DFT results

HSE06 run on SrZnGa (Imm2), (100) face, slab thickness = 9.2 Å finished: theoretical band gap = 0.00 eV
r2SCAN run on Sr2PdAuIn4 (Amm2) finished: lattice constant a = 7.865 angstrom, cell parameter along the b axis = 4.573 angstrom, unit-cell edge length c = 11.24 angstrom
HISS run on VMoN2 (P-6m2) finished: density of states N(E) averaged over approximately E_F ± 0.4 eV = 0.371 states/eV per atom
r2SCAN run on L12 ytterbium trialuminide, (311) face, slab thickness = 7.6 Å (remark: doubtful) finished: surface formation energy = 1.39 J/m^2
rMS-RPBEl run on Sc5Ru4Rh (P4/mmm) finished: density of states N(E) averaged over approximately E_F ± 0.4 eV = 0.763 states/eV per atom
r²SCAN+rVV10 run on TiTa2Ru5Al2 (P4/mmm) finished: ΔE_f = -0.70 eV/atom
LDA run on Ir2RhNiAl4 (P4mm), Va(Al)^{0} (next to 6 Al, 4 Ir and 4 Ni), 32-atom host supercell, chemical potentials taken from the elemental phases (remark: doubtful: it includes the strain energy of another functional's geometry) finished: formation energy = 2.61 eV
PBEsol run on VPd2NiGe2 (P-4m2), neutral Pd-on-V antisite, 24-atom cell finished: density of states N(E) averaged over approximately E_F ± 0.4 eV = 0.835 states/eV per atom, spin polarization around the Fermi energy = -3.97 %, net magnetic moment of the simulation cell (spin only) = 0.188 μB, max. atomic spin moment m_s = 0.797 μB